{"compound": "GaGe5", "space_group": "P-6m2", "method": "DFT (r2SCAN)", "volume [Å³/atom]": 18.6}